First-principles data

formula; space group; case; theory; result
cubic diamond (C); -; substitutional Ru, charge -1, spin 1/2, about C3v symmetry, nucleus: C with 3 C at 1.49 to 1.51 Å and 1 Ru at 1.83 Å, 1.83 Å from the atom with the most spin, mean of 3 alike; HSE06; "isotropic HFCC for ¹³C -2.84 MHz; anisotropic ¹³C HFC A_aniso (A∥ = A_iso + 2A_aniso) 2.09 MHz; integrated spin magnetization in the atom's Voronoi volume 0.027 electrons; p contribution to the site's PAW-sphere spin magnetisation 0.005 electrons"
4H-SiC; P63mc; Hg on Si's site, 4H polytype, charge 0, spin 1, on the hexagonal site of Si, about Cs symmetry, nucleus: C with 4 Si at 1.88 to 1.90 Å, 5.49 Å from the atom with the most spin, mean of 2 alike; DD-PBE0 on HSE06 geometries; "isotropic HFCC for ¹³C 4.97 MHz; anisotropic ¹³C HFC A_aniso (A∥ = A_iso + 2A_aniso) 4.08 MHz; integrated spin magnetization in the atom's Voronoi volume 0.071 electrons"